Relaxed structures from a DFT study of these cases:
- S on N's site with added H near the interface of SiO2 on the polar faces of GaN
- S on N's site near the interface of SiO2 on the polar faces of GaN

They can include metastable forms and reference structures, such as a clean host or a free molecule. Learned potentials proposed many of the starting structures, and made any amorphous part.

A periodic cell (Ga79H7N74O73SSi33, charge +1, net moment 1 μB), relaxed in r2SCAN:
267
Lattice="11.4786 0 0 -0.4415 11.4701 0 0.483 -0.349 25.1699" pbc="T T T"
N 2.297 8.843 0.411
N 8.458 7.196 0.487
N 5.408 8.014 0.637
N 4.591 11.095 0.557
N 9.387 4.174 0.669
N 3.213 5.735 0.67
N 0.117 6.474 0.671
N 1.877 0.451 0.819
N 1.006 3.456 0.802
N 6.245 4.87 0.753
N 10.707 9.556 0.794
N 7.729 10.346 0.818
N 10.322 1.17 0.862
N 7.187 1.919 0.893
N 4.112 2.716 0.964
Ga 8.025 5.428 1.216
Ga 1.872 7.06 1.228
Ga 10.259 7.73 1.21
Ga 4.066 9.337 1.183
Ga 6.753 0.087 1.327
Ga 3.711 0.859 1.283
Ga 11.131 4.736 1.313
Ga 4.981 6.217 1.311
Ga 7.192 8.545 1.282
Ga 1.023 10.081 1.289
Ga 8.991 2.414 1.368
Ga 2.75 4.002 1.376
Ga 0.563 1.696 1.468
Ga 5.877 3.175 1.526
Ga 9.458 10.879 1.466
N 8.077 5.495 3.223
N 1.891 7.04 3.221
N 10.264 7.774 3.204
N 7.179 8.529 3.24
N 4.087 9.309 3.192
N 6.748 0.082 3.295
N 3.664 0.852 3.274
N 8.98 2.416 3.326
N 2.742 3.987 3.316
N 11.156 4.721 3.276
N 4.957 6.276 3.255
N 1.018 10.057 3.254
N 0.589 1.671 3.392
N 9.418 10.834 3.394
N 5.859 3.167 3.498
Ga 6.303 5.058 3.839
Ga 1.902 0.353 3.941
Ga 7.261 1.82 3.906
Ga 3.979 2.636 3.889
Ga 9.401 4.212 3.887
Ga 3.202 5.772 3.922
Ga 0.118 6.518 3.88
Ga 8.522 7.289 3.867
Ga 5.407 8.054 3.903
Ga 2.345 8.807 3.908
Ga 10.747 9.532 3.927
Ga 7.639 10.295 3.949
Ga 4.539 11.064 3.93
Ga 10.307 1.149 4.004
Ga 0.988 3.468 3.973
N 9.398 4.208 5.846
N 6.276 5.007 5.822
N 8.514 7.302 5.836
N 1.896 0.369 5.895
N 7.213 1.877 5.876
N 4.023 2.661 5.874
Ga 5.834 3.158 5.856
N 1.001 3.452 5.908
N 3.229 5.753 5.875
N 0.121 6.512 5.863
N 5.433 8.028 5.883
N 2.355 8.817 5.869
N 10.752 9.549 5.882
N 7.636 10.317 5.909
N 4.552 11.082 5.894
N 10.292 1.153 5.952
Ga 8.069 5.501 6.277
Ga 3.651 0.859 6.549
Ga 8.957 2.437 6.53
Ga 2.746 3.994 6.547
Ga 11.162 4.723 6.522
Ga 1.903 7.037 6.5
Ga 10.278 7.792 6.53
Ga 9.42 10.806 6.54
Ga 6.75 0.111 6.569
Ga 0.604 1.659 6.561
Ga 4.97 6.266 6.582
Ga 7.185 8.547 6.572
Ga 4.115 9.299 6.566
Ga 1.024 10.068 6.569
H 6.026 3.605 7.799
N 1.909 7.054 8.424
N 6.761 0.17 8.516
N 3.653 0.886 8.491
N 0.622 1.659 8.52
N 8.944 2.404 8.463
N 2.74 4.003 8.487
N 11.192 4.695 8.472
N 10.291 7.828 8.489
N 7.184 8.607 8.539
N 4.139 9.315 8.515
N 1.044 10.093 8.537
N 9.448 10.79 8.492
S 7.994 5.499 8.56
N 4.942 6.285 8.553
N 5.833 3.251 8.73
Ga 10.302 1.122 9.035
Ga 0.157 6.525 9.028
Ga 3.998 2.681 9.098
Ga 1.923 0.381 9.241
Ga 7.203 1.927 9.205
Ga 1.022 3.437 9.21
Ga 9.573 4.032 9.249
Ga 3.16 5.792 9.194
Ga 2.372 8.803 9.178
Ga 10.801 9.564 9.23
Ga 7.668 10.388 9.182
Ga 4.548 11.102 9.172
Ga 8.579 7.556 9.33
Ga 5.438 8.062 9.275
Ga 5.968 5.013 9.548
N 10.243 1.182 10.911
N 0.231 6.513 10.888
N 4.003 2.752 10.978
N 7.148 1.964 11.131
N 9.396 4.187 11.142
N 3.245 5.76 11.114
N 2.398 8.798 11.085
N 7.75 10.371 11.124
N 4.555 11.148 11.106
N 0.921 3.421 11.228
N 8.544 7.302 11.248
N 5.504 8.037 11.234
N 1.939 0.401 11.284
N 10.809 9.492 11.261
N 6.194 4.958 11.439
Ga 6.787 0.145 11.722
Ga 3.768 1.015 11.749
Ga 0.448 1.555 11.741
Ga 8.937 2.393 11.746
Ga 11.152 4.849 11.676
Ga 10.396 7.605 11.745
Ga 9.547 10.9 11.715
Ga 5.724 3.085 11.84
Ga 2.741 4.001 11.827
Ga 8.043 5.463 11.821
Ga 1.922 7.032 11.791
Ga 7.24 8.635 11.933
Ga 4.129 9.35 11.896
Ga 1.141 10.015 11.928
Ga 4.89 6.338 12.066
O 10.669 6.059 13.106
O 10.97 0.339 13.21
O 4.885 2.048 13.253
H 1.712 6.921 13.3
H 2.745 3.964 13.351
O 6.727 -0.069 13.481
O 8.974 2.013 13.503
O 8.223 5.314 13.598
O 7.424 8.983 13.708
O 1.432 9.774 13.692
O 4.777 6.426 13.874
Si 9.853 0.932 14.313
Si 9.638 5.593 14.299
Si 7.092 10.398 14.441
O 8.532 11.127 14.811
Si 4.971 2.441 14.858
O 6.071 3.655 14.897
O 10.171 4.258 15.006
O 3.097 8.096 15.026
Si 2.366 9.537 14.975
O 3.532 10.682 14.992
Si 3.901 6.711 15.205
O 9.639 6.849 15.315
O 3.519 2.931 15.361
O 2.81 5.5 15.388
O 10.621 1.683 15.517
O 0.999 3.51 15.741
O 6.096 10.26 15.723
O 5.447 1.219 15.784
Si 10.914 3.212 15.988
Si 2.508 4.03 15.987
Si 4.733 11.099 16.004
O 7.375 5.864 16.051
Si 6.784 4.337 16.193
O 1.505 9.675 16.325
Si 8.522 6.965 16.47
O 4.775 6.816 16.605
O 7.912 3.318 16.733
O 8.178 8.538 16.686
O 10.472 9.917 16.878
O 5.625 4.463 17.325
O 10.356 3.361 17.517
Si 0.468 9.645 17.528
Si 9 9.677 17.516
O 4.235 10.829 17.517
O 2.665 4.09 17.571
O 8.068 10.985 17.716
Si 5.269 5.947 17.903
O 9.119 6.483 17.895
Si 8.822 3.215 18.082
O 0.518 8.204 18.297
O 0.87 10.833 18.574
O 6.606 6.443 18.722
O 8.576 1.831 18.86
Si 4.863 -0.139 19.043
Si 7.989 0.338 19.028
Si 2.748 4.878 18.96
O 4.074 5.816 18.978
O 9.372 9.223 19.036
O 8.357 4.374 19.127
Si 8.137 5.981 19.088
O 6.399 0.329 19.189
O 1.458 5.83 19.184
O 3.958 1.187 19.302
Si 0.99 7.328 19.577
O 2.866 3.687 20.028
O 4.019 10.078 20.018
Si 1.17 -0.113 20.105
O 2.265 8.069 20.239
O 1.62 1.425 20.338
Si 3.098 2.123 20.321
Si 9.418 10.124 20.39
O 8.127 11.09 20.373
O 8.6 6.634 20.483
O 10.675 11.126 20.548
O 11.238 7.157 20.643
Si 2.863 9.399 20.936
O 1.673 10.484 21.082
Si 9.782 7.38 21.295
O 9.475 8.959 21.499
O 3.947 2.205 21.698
O 5.367 0.048 22.296
O 3.253 8.951 22.464
Si 4.834 1.467 22.801
O 9.694 6.751 22.822
O 5.753 8.938 23.333
O 4.932 4.461 23.484
O 11.073 4.555 23.504
O 2.329 5.025 23.513
O 1.127 7.63 23.473
O 6.042 2.22 23.6
O 9.765 2.201 23.605
O 8.368 4.404 23.626
O 6.982 6.535 23.627
O 1.129 1.184 23.691
Si 2.282 8.692 23.75
Ga 5.607 10.671 23.718
O 7.789 -0.259 23.798
O 4.28 6.901 23.755
O 8.306 8.615 23.821
O 9.917 10.627 23.791
O 3.713 0.987 23.95
Ga 6.609 3.99 23.944
Ga 0.761 5.881 23.869
Si 8.536 7.032 23.912
O 1.605 10.177 23.864
Ga 10.866 0.868 24.047
Si 9.799 3.745 24.011
Si 3.776 5.375 24.038
Si 5.743 7.546 24.029
Si 2.304 0.256 24.226
Si 8.451 10.152 24.213
H 1.49 3.044 24.948
H 11.138 9.336 24.948
H 7.609 1.557 25.036
H 4.718 2.4 25.12

A periodic cell (Ga79H7N74O73SSi33, charge +2), relaxed in r2SCAN:
267
Lattice="11.4786 0 0 -0.4415 11.4701 0 0.483 -0.349 25.1699" pbc="T T T"
N 2.309 8.852 0.425
N 8.468 7.204 0.497
N 4.603 11.117 0.585
N 9.394 4.182 0.69
N 6.255 4.886 0.738
N 3.227 5.739 0.7
N 0.13 6.484 0.692
N 5.417 8.02 0.662
N 1.896 0.463 0.839
N 1.023 3.468 0.831
N 10.719 9.568 0.811
N 7.733 10.367 0.831
N 10.329 1.188 0.888
N 7.205 1.924 0.868
N 4.11 2.725 0.947
Ga 8.025 5.434 1.227
Ga 1.887 7.069 1.236
Ga 10.269 7.739 1.212
Ga 4.077 9.355 1.185
Ga 3.726 0.883 1.319
Ga 11.14 4.743 1.321
Ga 5 6.214 1.332
Ga 7.205 8.562 1.277
Ga 1.038 10.093 1.296
Ga 6.764 0.115 1.357
Ga 8.985 2.423 1.395
Ga 2.771 4.002 1.412
Ga 0.574 1.706 1.479
Ga 5.884 3.176 1.478
Ga 9.466 10.892 1.471
N 8.076 5.498 3.245
N 1.904 7.049 3.242
N 10.276 7.783 3.218
N 7.197 8.555 3.242
N 4.095 9.325 3.205
N 6.757 0.126 3.333
N 3.684 0.891 3.32
N 11.173 4.726 3.294
N 4.985 6.27 3.289
N 1.035 10.07 3.273
N 0.592 1.679 3.411
N 8.957 2.424 3.361
N 5.869 3.174 3.402
N 2.777 3.98 3.359
N 9.43 10.845 3.406
Ga 1.921 0.376 3.942
Ga 9.41 4.217 3.883
Ga 6.304 4.981 3.871
Ga 3.216 5.773 3.914
Ga 0.129 6.523 3.875
Ga 8.524 7.295 3.852
Ga 5.427 8.07 3.868
Ga 2.358 8.816 3.912
Ga 10.758 9.546 3.921
Ga 7.645 10.328 3.941
Ga 4.551 11.084 3.936
Ga 10.299 1.167 3.998
Ga 7.197 1.901 3.983
Ga 4.087 2.674 3.973
Ga 1.013 3.471 3.974
N 6.302 4.976 5.838
N 8.527 7.318 5.837
N 1.903 0.372 5.912
N 7.178 1.927 5.942
N 4.08 2.688 5.947
N 1.012 3.457 5.924
N 9.412 4.216 5.856
N 3.249 5.759 5.894
N 0.136 6.515 5.882
N 5.454 8.07 5.865
N 2.365 8.813 5.902
N 10.764 9.559 5.892
N 7.647 10.341 5.916
N 4.555 11.089 5.92
N 10.296 1.163 5.961
Ga 8.081 5.511 6.242
Ga 5.036 6.279 6.416
Ga 3.655 0.882 6.539
Ga 0.604 1.661 6.546
Ga 8.948 2.441 6.517
Ga 5.852 3.212 6.531
Ga 2.762 3.987 6.534
Ga 11.166 4.721 6.511
Ga 1.916 7.026 6.491
Ga 10.288 7.8 6.508
Ga 7.209 8.572 6.54
Ga 9.43 10.82 6.526
Ga 6.76 0.138 6.555
Ga 4.127 9.313 6.557
Ga 1.032 10.075 6.563
H 4.055 6.714 8.393
N 6.754 0.171 8.529
N 3.633 0.866 8.505
N 0.606 1.629 8.52
N 8.925 2.407 8.463
N 5.779 3.217 8.505
N 2.698 3.951 8.506
N 11.177 4.691 8.48
S 7.956 5.526 8.544
N 5.025 6.388 8.456
N 1.935 7.015 8.457
N 10.296 7.833 8.484
N 7.228 8.643 8.531
N 9.454 10.794 8.493
N 4.145 9.3 8.555
N 1.048 10.071 8.558
Ga 10.279 1.128 9.024
Ga 0.115 6.521 9.021
Ga 4.014 2.652 9.091
Ga 4.547 11.126 9.138
Ga 1.911 0.37 9.244
Ga 7.148 1.968 9.153
Ga 0.961 3.382 9.21
Ga 9.534 4.04 9.22
Ga 2.356 8.786 9.174
Ga 10.79 9.568 9.225
Ga 7.683 10.422 9.179
Ga 8.591 7.559 9.315
Ga 5.54 8.133 9.259
Ga 5.923 4.897 9.395
Ga 2.859 5.61 9.373
N 10.227 1.18 10.904
N 0.23 6.512 10.886
N 3.979 2.749 10.977
N 7.115 1.971 11.103
N 9.371 4.188 11.117
N 2.383 8.785 11.123
N 7.742 10.375 11.132
N 4.537 11.149 11.126
N 0.894 3.412 11.238
N 3.199 5.738 11.196
N 8.524 7.306 11.231
N 1.927 0.401 11.299
N 6.16 4.952 11.32
N 5.493 8.055 11.256
N 10.798 9.484 11.27
Ga 4.128 9.35 11.536
Ga 6.8 0.164 11.732
Ga 8.914 2.394 11.715
Ga 11.118 4.841 11.666
Ga 9.539 10.906 11.713
Ga 3.743 1.03 11.784
Ga 0.42 1.547 11.757
Ga 5.702 3.087 11.819
Ga 8.011 5.456 11.763
Ga 10.374 7.595 11.752
Ga 2.702 3.937 11.883
Ga 1.872 7.022 11.864
Ga 1.098 10.038 11.948
Ga 4.903 6.293 12.04
Ga 7.271 8.644 11.954
O 10.619 6.063 13.077
O 10.967 0.345 13.202
O 4.863 2.033 13.243
H 2.702 3.884 13.398
H 1.637 6.934 13.362
O 6.648 -0.174 13.463
O 8.916 1.97 13.463
O 8.167 5.321 13.544
O 7.4 8.935 13.732
O 1.469 9.778 13.681
O 4.796 6.404 13.835
Si 9.826 0.929 14.294
Si 9.577 5.588 14.267
Si 7.073 10.362 14.451
O 8.513 11.11 14.761
Si 4.948 2.436 14.859
O 6.045 3.651 14.873
O 10.124 4.241 14.937
O 3.144 8.093 14.919
Si 2.385 9.522 14.975
O 3.559 10.658 14.956
Si 3.916 6.696 15.173
O 2.816 5.495 15.337
O 9.608 6.839 15.282
O 3.494 2.922 15.356
O 10.59 1.693 15.485
O 0.968 3.536 15.686
O 6.098 10.254 15.745
O 5.438 1.211 15.769
Si 10.884 3.227 15.949
Si 2.481 4.037 15.966
O 7.361 5.857 16.019
Si 4.729 11.092 16.007
Si 6.764 4.334 16.174
O 1.536 9.615 16.324
Si 8.505 6.962 16.454
O 4.772 6.817 16.572
O 7.89 3.312 16.705
O 8.182 8.54 16.663
O 10.496 9.886 16.852
O 5.6 4.464 17.296
O 10.333 3.386 17.473
O 2.615 4.118 17.544
Si 0.483 9.614 17.527
Si 9.022 9.666 17.5
O 4.199 10.817 17.501
O 8.107 10.988 17.679
Si 5.257 5.949 17.884
O 9.106 6.476 17.871
Si 8.804 3.218 18.056
O 0.524 8.177 18.292
O 0.886 10.81 18.558
O 6.597 6.443 18.692
O 8.571 1.83 18.823
O 4.053 5.826 18.944
Si 4.864 -0.159 19.033
Si 8.001 0.329 18.992
Si 2.733 4.876 18.951
O 9.384 9.214 19.019
O 6.409 0.294 19.127
O 8.336 4.372 19.1
Si 8.128 5.981 19.073
O 1.444 5.815 19.21
O 3.976 1.175 19.293
Si 0.987 7.319 19.592
O 2.888 3.671 19.991
O 4.027 10.061 20.009
Si 1.181 -0.125 20.091
O 2.266 8.062 20.239
O 1.63 1.415 20.309
Si 3.11 2.11 20.308
O 8.133 11.091 20.338
Si 9.42 10.12 20.374
O 8.595 6.633 20.464
O 10.684 11.113 20.525
O 11.229 7.167 20.647
Si 2.87 9.39 20.938
O 1.683 10.48 21.074
Si 9.768 7.382 21.293
O 9.452 8.961 21.488
O 3.95 2.2 21.686
O 5.375 0.047 22.296
O 3.258 8.945 22.463
Si 4.845 1.472 22.792
O 9.682 6.754 22.816
O 5.746 8.954 23.375
O 4.934 4.467 23.492
O 11.08 4.572 23.528
O 2.336 5.028 23.542
O 1.132 7.641 23.491
O 6.057 2.231 23.575
O 9.778 2.213 23.616
O 8.38 4.419 23.633
O 6.982 6.551 23.637
O 1.141 1.193 23.721
Ga 5.618 10.694 23.734
O 7.804 -0.25 23.787
O 4.281 6.908 23.782
O 8.319 8.625 23.84
Si 2.294 8.699 23.758
O 9.932 10.638 23.814
O 3.727 0.996 23.945
Ga 6.618 4 23.935
Ga 0.773 5.892 23.886
Si 8.538 7.038 23.92
O 1.628 10.188 23.878
Si 9.806 3.756 24.026
Ga 10.875 0.882 24.069
Si 3.785 5.378 24.063
Si 5.744 7.554 24.053
Si 2.324 0.268 24.241
Si 8.461 10.165 24.222
H 7.658 1.535 25.011
H 1.52 3.059 24.976
H 11.15 9.349 24.964
H 4.667 2.399 25.1

A periodic cell (Ga79H7N74O73SSi33, charge +2), relaxed in r2SCAN:
267
Lattice="11.4786 0 0 -0.4415 11.4701 0 0.483 -0.349 25.1699" pbc="T T T"
N 2.299 8.845 0.418
N 8.459 7.197 0.492
N 5.409 8.017 0.643
N 4.593 11.096 0.564
N 9.389 4.176 0.678
N 3.214 5.738 0.678
N 0.118 6.476 0.677
N 1.878 0.452 0.827
N 1.007 3.457 0.808
N 6.245 4.872 0.766
N 10.708 9.557 0.802
N 7.731 10.347 0.826
N 10.325 1.171 0.869
N 7.188 1.921 0.905
N 4.114 2.717 0.976
Ga 8.027 5.43 1.215
Ga 1.873 7.063 1.229
Ga 10.26 7.731 1.208
Ga 4.067 9.339 1.183
Ga 6.754 0.087 1.327
Ga 3.712 0.859 1.281
Ga 11.133 4.738 1.313
Ga 4.981 6.221 1.313
Ga 7.193 8.546 1.282
Ga 1.025 10.082 1.29
Ga 8.994 2.415 1.368
Ga 2.75 4.005 1.377
Ga 0.564 1.697 1.47
Ga 5.878 3.177 1.534
Ga 9.459 10.881 1.469
N 8.081 5.499 3.23
N 1.892 7.044 3.23
N 10.265 7.777 3.21
N 7.178 8.532 3.248
N 4.088 9.312 3.203
N 6.748 0.082 3.302
N 3.665 0.852 3.282
N 8.982 2.418 3.332
N 2.741 3.991 3.322
N 11.157 4.724 3.282
N 4.955 6.282 3.262
N 1.018 10.059 3.263
N 0.591 1.673 3.399
N 9.419 10.836 3.403
N 5.86 3.169 3.519
Ga 6.306 5.068 3.833
Ga 1.902 0.355 3.94
Ga 7.267 1.817 3.904
Ga 3.972 2.637 3.886
Ga 9.403 4.214 3.884
Ga 3.201 5.775 3.922
Ga 0.119 6.521 3.877
Ga 8.524 7.293 3.865
Ga 5.407 8.059 3.904
Ga 2.345 8.81 3.91
Ga 10.747 9.535 3.926
Ga 7.64 10.297 3.949
Ga 4.54 11.067 3.931
Ga 10.308 1.152 4.004
Ga 0.987 3.471 3.973
Ga 5.836 3.164 5.817
N 6.276 5.014 5.825
N 8.515 7.306 5.842
N 1.896 0.372 5.904
N 7.214 1.88 5.881
N 4.024 2.666 5.879
N 1.002 3.456 5.914
N 9.399 4.211 5.85
N 3.229 5.756 5.883
N 0.121 6.514 5.869
N 5.431 8.034 5.898
N 2.355 8.821 5.884
N 10.752 9.553 5.89
N 7.636 10.321 5.919
N 4.552 11.085 5.908
N 10.293 1.156 5.96
Ga 8.069 5.504 6.268
Ga 3.65 0.869 6.543
Ga 8.956 2.441 6.528
Ga 2.747 3.996 6.545
Ga 11.161 4.726 6.519
Ga 1.901 7.037 6.496
Ga 10.279 7.794 6.526
Ga 9.42 10.811 6.538
Ga 6.752 0.118 6.565
Ga 0.603 1.664 6.558
Ga 4.971 6.265 6.575
Ga 7.189 8.55 6.566
Ga 4.114 9.304 6.566
Ga 1.02 10.075 6.564
H 6.007 3.566 7.79
N 1.906 7.053 8.43
N 6.762 0.172 8.528
N 3.649 0.894 8.498
N 0.622 1.663 8.524
N 8.941 2.405 8.466
N 2.74 4.008 8.493
N 11.191 4.697 8.476
N 10.291 7.831 8.493
N 7.186 8.608 8.549
N 4.136 9.321 8.546
N 1.038 10.099 8.548
N 9.444 10.793 8.498
S 7.995 5.501 8.559
N 4.944 6.284 8.562
N 5.831 3.245 8.736
Ga 10.302 1.127 9.033
Ga 0.15 6.522 9.027
Ga 3.996 2.689 9.101
Ga 2.345 8.799 9.149
Ga 4.55 11.133 9.144
Ga 1.919 0.39 9.242
Ga 7.206 1.932 9.208
Ga 1.02 3.441 9.208
Ga 9.571 4.034 9.246
Ga 3.158 5.791 9.196
Ga 5.455 8.047 9.238
Ga 10.79 9.567 9.229
Ga 7.67 10.391 9.189
Ga 8.585 7.551 9.327
Ga 5.978 5.002 9.536
N 10.242 1.187 10.912
N 0.228 6.521 10.889
N 4.003 2.757 10.983
N 7.139 1.962 11.14
N 9.392 4.189 11.141
N 3.239 5.768 11.121
N 2.383 8.803 11.095
N 7.749 10.373 11.137
N 4.546 11.159 11.126
N 0.919 3.428 11.233
N 8.532 7.305 11.248
N 1.939 0.41 11.293
N 5.489 8.055 11.261
N 10.806 9.492 11.268
N 6.191 4.965 11.432
Ga 4.13 9.353 11.518
Ga 0.442 1.566 11.746
Ga 8.937 2.398 11.747
Ga 11.146 4.851 11.677
Ga 9.55 10.91 11.719
Ga 6.808 0.157 11.751
Ga 3.752 1.043 11.784
Ga 5.721 3.091 11.848
Ga 2.734 4.001 11.832
Ga 8.042 5.463 11.823
Ga 1.904 7.011 11.806
Ga 10.387 7.602 11.755
Ga 1.111 10.041 11.939
Ga 7.263 8.64 11.954
Ga 4.881 6.309 12.077
O 10.654 6.069 13.098
O 10.974 0.341 13.209
O 4.88 2.028 13.253
H 1.698 6.949 13.314
H 2.764 3.967 13.355
O 6.655 -0.179 13.481
O 8.935 1.972 13.492
O 8.217 5.31 13.597
O 7.411 8.931 13.735
O 1.496 9.789 13.672
O 4.791 6.43 13.873
Si 9.842 0.919 14.31
Si 9.633 5.586 14.299
Si 7.084 10.353 14.462
O 8.522 11.102 14.777
Si 4.968 2.434 14.865
O 6.065 3.651 14.882
O 10.177 4.238 14.965
O 3.117 8.092 14.976
Si 2.388 9.534 14.983
O 3.575 10.656 14.966
Si 3.906 6.702 15.206
O 9.645 6.834 15.32
O 3.515 2.921 15.359
O 2.816 5.491 15.37
O 10.606 1.675 15.508
O 0.997 3.5 15.723
O 5.458 1.21 15.778
O 6.109 10.247 15.76
Si 10.911 3.206 15.975
Si 2.503 4.025 15.985
O 7.372 5.866 16.039
Si 4.744 11.092 16.015
Si 6.78 4.34 16.181
O 1.524 9.666 16.321
Si 8.522 6.961 16.471
O 4.769 6.821 16.604
O 7.908 3.321 16.717
O 8.191 8.538 16.674
O 10.491 9.903 16.864
O 5.614 4.465 17.304
O 10.35 3.369 17.497
Si 0.481 9.635 17.53
Si 9.02 9.67 17.511
O 4.209 10.831 17.512
O 2.651 4.097 17.566
O 8.096 10.985 17.698
Si 5.266 5.945 17.902
O 9.115 6.479 17.894
Si 8.816 3.215 18.07
O 0.534 8.192 18.289
O 0.88 10.824 18.572
O 6.604 6.438 18.714
O 8.574 1.829 18.84
Si 4.865 -0.148 19.044
Si 7.999 0.331 19.009
Si 2.744 4.875 18.963
O 4.069 5.815 18.971
O 9.389 9.218 19.03
O 8.35 4.369 19.117
Si 8.135 5.977 19.088
O 6.408 0.305 19.155
O 1.455 5.822 19.196
O 3.973 1.183 19.317
Si 0.993 7.323 19.582
O 2.877 3.68 20.021
O 4.027 10.066 20.016
Si 1.177 -0.117 20.104
O 2.266 8.065 20.245
O 1.624 1.422 20.331
Si 3.103 2.118 20.327
Si 9.422 10.12 20.385
O 8.133 11.088 20.356
O 8.597 6.628 20.483
O 10.682 11.118 20.546
O 11.234 7.163 20.64
Si 2.869 9.395 20.938
O 1.683 10.485 21.082
Si 9.778 7.379 21.295
O 9.463 8.957 21.497
O 3.938 2.207 21.712
O 5.37 0.055 22.296
O 3.256 8.952 22.468
Si 4.834 1.47 22.808
O 9.693 6.751 22.823
O 5.755 8.94 23.338
O 4.934 4.463 23.492
O 11.075 4.556 23.513
O 2.329 5.023 23.522
O 1.128 7.631 23.48
O 6.04 2.221 23.613
O 9.763 2.201 23.617
O 8.369 4.408 23.64
O 6.981 6.535 23.634
O 1.133 1.187 23.7
Ga 5.609 10.674 23.715
O 7.79 -0.256 23.811
O 4.279 6.904 23.762
O 8.307 8.616 23.829
Si 2.284 8.693 23.751
O 9.92 10.627 23.799
Ga 6.61 3.99 23.947
Ga 0.762 5.883 23.869
Si 8.536 7.031 23.914
O 1.606 10.177 23.871
Ga 10.868 0.868 24.048
O 3.719 0.982 23.962
Si 9.8 3.746 24.017
Si 3.776 5.377 24.042
Si 5.743 7.548 24.032
Si 2.307 0.256 24.231
Si 8.453 10.153 24.218
H 7.605 1.561 25.047
H 1.492 3.045 24.953
H 11.139 9.339 24.955
H 4.727 2.403 25.132
